PdCo2Pt5Ni2 (P2/m) by optB86b-vdW (remark: doubtful: it includes the strain energy of another functional's geometry) => formation energy -0.1 eV/atom
MgGeTeO6 (P312) by PBEsol => static dielectric constant 10